Crystal & Space group & System & Functional & Remark & Result \\
\hline
tetragonal Pb$_3$ZrTi$_2$O$_9$ & P4/mmm, no. 123 & under 6 GPa pressure & hybrid DFT (HSE06) & - & calculated lowest direct bandgap 2.735 eV \\
orthorhombic Hf$_3$Al$_5$ & Pmmm, no. 47 & using the Hf$_3$Ga$_5$ cell parameters & DFT (r2SCAN) & - & calculated band gap E$_g$ 0.00 eV \\
monoclinic Nb$_4$Co$_3$Ni$_3$Cu$_2$ & Pm, no. 6 & +1.6% biaxial strain parallel to (001), zero out-of-plane strain & hybrid DFT (HSE06) & - & calculated band gap E$_g$ 0.00 eV \\
hexagonal ScNiGa & P$\bar{6}$2m, no. 189 & +1.5% uniaxial strain parallel to [1$\bar{1}$00] & PET-OMat-S (machine-learned potential) & doubtful: it relaxed to a cell whose proportions differ from the given one's by over 8% & energy difference ΔE with respect to the unstrained lattice 1.247 meV/atom; uniaxial stress σ (positive in tension) 1.760 GPa \\
monoclinic C$_2$H$_{12}$Al$_2$N$_2$ & P2$_1$/c, no. 14 & - & rVV10 & - & ΔE$_f$ -0.18 eV per atom \\
monoclinic C$_7$H$_3$F$_2$As & P2$_1$/m, no. 11 & - & r²SCAN+D3(BJ) & - & electron effective mass m* 2.81 m0 \\
gamma-MoNi$_3$ & - & - & DFT-PBEsol & - & ΔE$_f$ -0.12 eV per atom \\
monoclinic FeNbO$_4$ & P2/c, no. 13 & (001) in-plane biaxial strain of -2% & DFT (r2SCAN) & - & electron effective mass m* 3.48 m0 \\
CaCrCoC2 & I-4m2 & 120° spiral magnetic order & DFT-PBEsol & - & net spin moment 0.00 μ_B/atom \\
trigonal MgHg$_2$F$_6$ & P$\bar{3}$1m, no. 162 & - & HSE06+BSE & - & binding energy E$_b$ of the lowest-energy direct exciton 1.247 eV; E$_X$ (lowest bright state) 3.168 eV; refractive index n at 589 nm with electron-hole interaction 1.771 \\
tetragonal Li$_2$BeSnSe$_4$ & I$\bar{4}$, no. 82 & under 1.5 GPa pressure & hybrid DFT (HSE06) & - & calculated lowest direct bandgap 2.949 eV; hole conductivity effective mass (directional harmonic mean) 0.536 m0 \\
Ag2MnSeO6 & R3 & spins up-up-down & PBEsol+U & - & net spin moment 0.10 μ_B/atom \\